Computed values

Within r2SCAN+U, CuPtWO6 (#7) is found to have a net magnetic moment μ of 0.00 Bohr magnetons per atom.
Within r2SCAN+U, SrPuO2(SeO3)2 (P-1) is found to have a net magnetic moment μ of 0.17 Bohr magnetons per atom.
Within r²SCAN, GdLuCu2O2S2 (#99) is found to have a net magnetic moment μ of 0.00 Bohr magnetons per atom.
Within r2SCAN+U, Rb2NaTiF6 (#71) is found to have a net magnetic moment μ of 0.10 Bohr magnetons per atom.
Within r²SCAN, MnPd12Zn3 (#123) is found to have a net magnetic moment μ of 0.33 Bohr magnetons per atom.
InV(BF4)F2 (#1) was studied in r2SCAN+U+rVV10, where its net magnetic moment μ equals 0.33 Bohr magnetons per atom.
PbFeBr5 (#15) was studied in r2SCAN+U+rVV10, where its net magnetic moment μ equals 0.00 Bohr magnetons per atom.
TlPuSe2 (#194) was studied in r2SCAN+rVV10, where its net magnetic moment μ equals 0.00 Bohr magnetons per atom.
Within r2SCAN+U+rVV10, Tl2VBr4 (#55) is found to have a net magnetic moment μ of 0.43 Bohr magnetons per atom.
Ti4Pd5Cu (#123) was studied in r²SCAN, where its net magnetic moment μ equals 0.00 Bohr magnetons per atom.
Na3MnZr2Se6 (#12) was studied in r²SCAN, where its net magnetic moment μ equals 0.00 Bohr magnetons per atom.
Mn2Zn6Ga (#69) was studied in r²SCAN, where its net magnetic moment μ equals 0.00 Bohr magnetons per atom.